First-principles data

Calculations on AgAlP2O7 in P21/c with r²SCAN yield a C11 of 220 GPa, a C12 of 79.4 GPa, a C13 of 76.6 GPa, a C22 of 144 GPa, a C23 of 74.1 GPa and a C33 of 210 GPa.
Calculations on triclinic C14H19NO5 in P1 with r²SCAN+rVV10 yield a C44 of 6.0 GPa, a C55 of 9.1 GPa, a C66 of 5.8 GPa, a C14 of 1.5 GPa, a C15 of -3.1 GPa and a C16 of -1.4 GPa.
With r²SCAN, we obtain for monoclinic Mg3Zr2NbN6 in C2/m a C11 of 329 GPa, a C12 of 112 GPa, a C13 of 133 GPa, a C22 of 454 GPa, a C23 of 73.5 GPa and a C33 of 390 GPa.
With r²SCAN, we obtain for tetragonal ordered La4Sn0.5Ge2.5 in I-4 a C11 of 97.6 GPa, a C12 of 25.2 GPa, a C13 of 26.1 GPa, a C33 of 105 GPa, a C44 of 26.0 GPa and a C66 of 23.9 GPa.